Compound & Method & Remark & Result \\
\hline
YSe (100) contact on Ba$_{3}$In$_{2}$O$_{6}$ (001) & r2SCAN+rVV10 with HSE06 band edges & this method failed a lab check: a barrier's change between two metals on one substrate & Schottky barrier height for electrons -0.64 eV; Schottky barrier height for holes 2.76 eV \\
a-Si$_{0.7}$Y$_{0.3}$O$_{1.85}$ in contact with InAlAs$_{2}$ & r2SCAN with hybrid band edges & a learned potential made the glass; this method failed its lab check & conduction-band offset ΔE$_{c}$ (Si$_{0.7}$Y$_{0.3}$O$_{1.85}$ relative to InAlAs$_{2}$) 2.525 eV; valence-band offset ΔE$_{v}$ (hole barrier) 3.926 eV \\
RhSi (110) contact on tetragonal BaTiO$_{3}$ (110) & r2SCAN+rVV10 with HSE06 band edges & this method failed a lab check: a barrier's change between two metals on one substrate & Schottky barrier height for electrons 0.01 eV; Schottky barrier height for holes 3.27 eV \\
NbIr (110) contact on FeSi (100) & r2SCAN+rVV10 with HSE06 band edges & this method failed a lab check: a barrier's change between two metals on one substrate & Schottky barrier height for electrons 0.79 eV; Schottky barrier height for holes 0.66 eV \\
Al/H-terminated diamond (100) interface & r2SCAN with HSE06 band edges & this method failed its lab check & Schottky barrier height for electrons 4.92 eV; Schottky barrier height for holes 0.38 eV \\
P-62m TaN(10-10) on Pnma LaYO3(110) & r2SCAN+rVV10 with HSE06 band edges & this method failed a lab check: a barrier's change between two metals on one substrate & Schottky barrier height for electrons 2.43 eV; Schottky barrier height for holes 3.93 eV \\
LaSi$_{2}$/GaP (100) interface & r2SCAN with HSE06 band edges & this method failed a lab check: a barrier's change between two contacts on one III–V crystal; this method failed a lab check: a barrier's change between two nitrides or other such compounds on Si or Ge & Schottky barrier height for electrons 1.44 eV; Schottky barrier height for holes 0.79 eV \\
Hf$_{2}$S (0001) contact on Te (10$\bar{1}$0) & r2SCAN+rVV10 with HSE06 band edges & this method failed a lab check: a barrier's change between two metals on one substrate & Schottky barrier height for electrons 0.51 eV; Schottky barrier height for holes -0.10 eV \\
ZrTe$_{3}$ (001) contact on CuFeO$_{2}$ (01$\bar{1}$2) & r2SCAN+rVV10 with HSE06 band edges & this method failed a lab check: a barrier's change between two metals on one substrate & Schottky barrier height for electrons 0.97 eV; Schottky barrier height for holes 0.75 eV \\
CaAg/diamond (100) interface & r2SCAN with HSE06 band edges & this method failed its lab check & Schottky barrier height for electrons 4.23 eV; Schottky barrier height for holes 1.06 eV \\
Ag(001) on AlF3(01−12) (rhombohedral trifluoride structure) & r2SCAN+rVV10 with HSE06 band edges & - & Schottky barrier height for electrons 1.97 eV \\
TaRu on CdTe(001) & r2SCAN with HSE06 band edges & this method failed its lab check & Schottky barrier height for electrons 0.47 eV; Schottky barrier height for holes 0.77 eV \\
TaB$_{2}$ (10$\bar{1}$1) contact on In$_{4}$Te$_{3}$ (010) & r2SCAN+rVV10 with HSE06 band edges & this method failed a lab check: a barrier's change between two metals on one substrate & Schottky barrier height for electrons 0.40 eV; Schottky barrier height for holes 0.07 eV \\
hexagonal La (0001) contact on Sr$_{4}$P$_{2}$O (001) & r2SCAN+rVV10 with HSE06 band edges & this method failed a lab check: a barrier's change between two metals on one substrate & Schottky barrier height for electrons 0.13 eV; Schottky barrier height for holes 1.78 eV \\
amorphous Ta1O2.14N0.24 on monolayer MoS2 & r2SCAN with hybrid band edges & a learned potential made the glass; this method failed its lab check & conduction-band offset ΔE$_{c}$ (Ta$_{1}$O$_{2.14}$N$_{0.24}$ relative to MoS$_{2}$) 0.907 eV; valence-band offset ΔE$_{v}$ (hole barrier) 1.786 eV \\
a-Y$_{0.8}$Ga$_{0.2}$O$_{0.91}$N$_{0.39}$ in contact with 4H-SiC & r2SCAN with hybrid band edges & a learned potential made the glass; this method failed a lab check: barrier for electrons & conduction-band offset ΔE$_{c}$ (Y$_{0.8}$Ga$_{0.2}$O$_{0.91}$N$_{0.39}$ relative to 4H-SiC) -0.154 eV \\
TaB (001) contact on cubic ZrO$_{2}$ (111) & r2SCAN+rVV10 with HSE06 band edges & this method failed a lab check: a barrier's change between two metals on one substrate & Schottky barrier height for electrons 0.90 eV; Schottky barrier height for holes 4.10 eV \\
VIr3 on AlSb(110) & r2SCAN with HSE06 band edges & this method failed its lab check & Schottky barrier height for electrons 0.98 eV; Schottky barrier height for holes 0.59 eV \\
LaGa$_{2}$ (10$\bar{1}$1) contact on c-BN (110) & r2SCAN+rVV10 with HSE06 band edges & this method failed a lab check: a barrier's change between two metals on one substrate & Schottky barrier height for electrons 2.29 eV; Schottky barrier height for holes 3.50 eV \\
LaIr$_{2}$/BeTe (110) interface & r2SCAN with HSE06 band edges & this method failed its lab check & Schottky barrier height for electrons 1.81 eV; Schottky barrier height for holes 0.60 eV \\
BaAg$_{2}$ (011) contact on cubic CdS (110) & r2SCAN+rVV10 with HSE06 band edges & this method failed a lab check: a barrier's change between two metals on one substrate & Schottky barrier height for electrons 0.35 eV; Schottky barrier height for holes 1.76 eV \\
Pt$_{6}$Si$_{5}$ (001) contact on CaMg$_{2}$Sb$_{2}$ (0001) & r2SCAN+rVV10 with HSE06 band edges & this method failed a lab check: a barrier's change between two metals on one substrate & Schottky barrier height for electrons 0.45 eV; Schottky barrier height for holes 0.73 eV \\
HfGe on AlN(0001) & r2SCAN with HSE06 band edges & this method failed its lab check & Schottky barrier height for electrons 2.44 eV; Schottky barrier height for holes 3.16 eV \\
Zr$_{3}$Si (110) contact on rhombohedral LaAlO$_{3}$ (10$\bar{1}$4) & r2SCAN+rVV10 with HSE06 band edges & this method failed a lab check: a barrier's change between two metals on one substrate & Schottky barrier height for electrons 0.98 eV; Schottky barrier height for holes 4.27 eV \\
ScSi/Si (111) interface, with segregated N & r2SCAN with HSE06 band edges & this method failed its lab check & Schottky barrier height for electrons 0.39 eV; Schottky barrier height for holes 0.72 eV \\
W$_{2}$B/BP (001) interface & r2SCAN with HSE06 band edges & this method failed its lab check & Schottky barrier height for electrons 1.23 eV; Schottky barrier height for holes 0.72 eV \\
ZrNi/Ge (100) interface & r2SCAN with HSE06 band edges & this method failed its lab check & Schottky barrier height for electrons 0.36 eV; Schottky barrier height for holes 0.29 eV \\
I4/mmm NbPd3(112) on I41/amd SrCu2O2(100) & r2SCAN+rVV10 with HSE06 band edges & this method failed a lab check: a barrier's change between two metals on one substrate & Schottky barrier height for electrons 0.92 eV; Schottky barrier height for holes 2.17 eV \\
a-Si$_{0.7}$Zr$_{0.3}$O$_{2}$ in contact with 4H-SiC & r2SCAN with hybrid band edges & a learned potential made the glass; this method failed a lab check: barrier for electrons & conduction-band offset ΔE$_{c}$ (Si$_{0.7}$Zr$_{0.3}$O$_{2}$ relative to 4H-SiC) 1.949 eV \\
Ga/Ga$_{2}$AsSb (001) interface & r2SCAN with HSE06 band edges & this method failed a lab check: a barrier's change between two contacts on one III–V crystal; this method failed a lab check: a barrier's change between two nitrides or other such compounds on Si or Ge & Schottky barrier height for electrons 0.28 eV; Schottky barrier height for holes 0.13 eV \\
Ni (111) contact on YOF (0001) & r2SCAN+rVV10 with HSE06 band edges & this method failed a lab check: a barrier's change between two metals on one substrate & Schottky barrier height for electrons 2.92 eV; Schottky barrier height for holes 3.73 eV \\
ZrNi$_{3}$/Ge (100) interface & r2SCAN with HSE06 band edges & this method failed its lab check & Schottky barrier height for electrons 0.40 eV; Schottky barrier height for holes 0.26 eV \\